| Formula | System | Functional | Remark | Result |
|---|---|---|---|---|
| Ag at the Σ3 (111)[1-10] symmetric tilt grain boundary in fcc Cu | one solute atom per 0.66 nm² | PBEsol | the same calculation in r2SCAN missed its lab check | energy change on moving the solute from a substitutional site in bulk Cu to the most stable segregation site 0.00 eV |
| ZnO (P63mc) with Mo on 6.25% of the Zn sites (2.6×10²¹ cm⁻³) | periodic array of neutral dopants, at the undoped r2SCAN lattice | r2SCAN | the same calculation in HSE06 missed its lab check | SOC-induced change in the optical effective mass (undoped host, rigid-band approximation, same electron concentration) 0.0 % |
| scission of CH3NC(CH3)NCH2* into CH2NC(CH3)NCH2* and H* on the (100) face of the δ phase of Ni2Si terminated by Ni (axes b < a < c) | - | RPBE//rev-vdW-DF2 | - | activation energy from the adsorbed reactant 1.39 eV; saddle-point energy with respect to the gaseous reactant -0.08 eV |
| magnesium–argon neutral-atom pair in isolation | lowest electronic state found, spin-unrestricted | scalar-relativistic MP2 | unlike r2SCAN's | difference between the numbers of majority- and minority-spin electrons at 0.4 Å 2; difference between the numbers of majority- and minority-spin electrons at 0.6 Å 0.00 |
| gaseous Ni(PMe3) | name: (trimethylphosphine)nickel | B2GP-PLYP-D3(BJ)//ωB97X-D3(BJ) | not checked against measurements | vertical detachment energy of the anion (weakly bound fragments) 1.46 eV |
| Ti(OMe)4 adsorbed on Si(100)-(2×1), with one OH and one H on each dimer, and every OH on the same side of the row | coverage 0.85 per nm², reacted: TiC4H13O5 (with OH from the surface, on Si) | HSE06-D3//r2SCAN+rVV10 | not checked against measurements; counts from the monomer, though the vapour can be largely dimers; other products may be lower | reactive adsorption energy from the gas (negative if exothermic) -1.06 eV |
| antipolar Pbca phase of HfO2 | clamped to the polar phase's (001) plane at 0% biaxial strain, in its own lowest orientation | LDA | not checked against measurements | shortest lattice parameter of the pseudocubic cell 4.955 Å; second-longest pseudocubic lattice parameter 4.977 Å; longest pseudocubic axis 5.182 Å |
| Cl substituting for Al at the coincidence interface of RuAl(110) with N-terminated TiN(111) | one solute atom per 1.64 nm², matched at 13:21 surface cells, rotated by 11.3°, TiN strained by 1.7% and -1.2% | PBEsol | the same calculation in r2SCAN missed its lab check; an idealized interface, with no sites tried inside the TiN | ΔW_sep per solute atom (Rice-Wang), solute on the TiN fracture surface, negative for embrittlement -0.80 eV |
| gaseous ZrCl4(OMe2)⁻ | doublet, anion of: tetrachloro(dimethyl ether)zirconium | ωB97X-D3(BJ) | - | energy of zero-point vibrations 2.362 eV |
| low-density non-crystalline InGaZnO4 (mass density 5.24 g/cm³) | O atom (bonded to 2 In and 1 Zn; 3.93 Å from the defect) at interstitial H (charge -1; as H on metal; nearest metals Ga at 1.6 Å, Zn at 2.4 Å, Zn at 2.4 Å, Zn at 2.8 Å and In at 3.0 Å) | LAK on r2SCAN geometries | such values missed their lab check; a learned potential made the glass; usually not the lowest form at this charge | C_Q(¹⁷O) 5.10 MHz |
| reaction ScCp2Cl* + H* → ScCpCl* + CpH* on Sc/Si-terminated ScSi(010) (axes c < a < b) | - | harmonic transition-state theory on RPBE//rev-vdW-DF2 | the program warned about an electronic state; the saddle is only one stage's, and another may be higher; DFT didn't follow the whole path | 300 °C reverse rate constant per site at unit coverages, log10(k/s⁻¹) 8.9 |
| amorphous indium gallium zinc oxide with an atomic ratio of In:Ga:Zn = 1:1:2 | Zn atom (bonded to 4 O at 1.84 to 2.26 Å), defect-free, quenched sample 2 | r2SCAN with semicore states | such values missed their lab check; a learned potential made the glass | C_Q (e²qQ/h) of ⁶⁷Zn -40.8 MHz |
| Ru impurity at the bcc-Mo Σ13(431)[-111] STGB | substituting for Mo 1.7 Å from the boundary plane, one solute atom per 1.01 nm² | r2SCAN | this method missed its lab check | segregation energy ΔE_seg from a bulk Mo substitutional site (negative if bound) -0.51 eV |
| aqueous conversion of [Ru(C2H3O3)(H2O)4]²⁺ (octahedral, doublet, ligand bound by 1 alcohol OH and 1 carboxyl O, protonated at coordinated alcohol O) to [Ru(C2H4O3)(OH)(H2O)4]²⁺ (octahedral, doublet, ligand bound by 1 carboxyl O, protonated at alcohol O and carboxyl O) | balanced by liquid water; ligand, in any protonation state: glycolate | PBE0-D3(BJ)/SMD//B3LYP-D4 with no outer waters | not checked against measurements | standard ΔG at 25 °C 24.8 kJ/mol |
| gas-phase reaction InH2(NMe2) → InH3 + MeN=CH2 | - | ωB97M-V//PBE0-D3(BJ) | not checked against measurements | ΔH‡_298K for a single step 142.4 kJ/mol; ΔG‡ (298 K, 1 bar), one step 142 kJ/mol; ΔG‡ (500 K, 1 bar), one step 141 kJ/mol; ΔG‡ (700 K, 1 bar), one step 141 kJ/mol |
| bare TiN(100) surface | tricarbonyl(2,3-dimethylbutadiene)ruthenium adsorbed, 1.16 nm² cell, gas at 10 Pa | transition-state theory on r2SCAN+rVV10 | not checked against measurements | log10 θ_eq of the intact molecule at 250 °C, neglecting reactions -0.1 |